Simulation summary

At the optB88-vdW//rev-vdW-DF2 level, monoclinic HfO$_{2}$ (remark: not checked against measurements) shows a harmonic-phonon reaction free energy for formation from solid Hf and O$_{2}$ gas (200 °C, 1 bar) of -3.445 eV atom⁻¹, a harmonic-phonon reaction free energy for formation from solid Hf and O$_{2}$ gas (300 °C, 1 bar) of -3.381 eV atom⁻¹ and a harmonic-phonon reaction free energy for formation from solid Hf and O$_{2}$ gas (400 °C, 1 bar) of -3.318 eV atom⁻¹.
At the RPBE//rev-vdW-DF2 level, orthorhombic Ir$_{3}$Si$_{4}$ (Pnma) (remark: not checked against measurements) shows a harmonic ΔG of formation at 200 °C of -0.639 eV atom⁻¹, a harmonic ΔG of formation at 300 °C of -0.638 eV atom⁻¹ and a harmonic ΔG of formation at 400 °C of -0.638 eV atom⁻¹.
At the r2SCAN+rVV10//rev-vdW-DF2 level, orthorhombic Co$_{3}$B (Pnma) (remark: not checked against measurements) shows a harmonic ΔG of formation at 200 °C of -0.149 eV atom⁻¹, a harmonic ΔG of formation at 300 °C of -0.150 eV atom⁻¹ and a harmonic ΔG of formation at 400 °C of -0.151 eV atom⁻¹.
At the r2SCAN+rVV10//rev-vdW-DF2 level, rocksalt ZrC (Fm$\bar{3}$m) (remark: not checked against measurements) shows a harmonic ΔG of formation at 200 °C of -1.043 eV atom⁻¹, a harmonic ΔG of formation at 300 °C of -1.039 eV atom⁻¹ and a harmonic ΔG of formation at 400 °C of -1.035 eV atom⁻¹.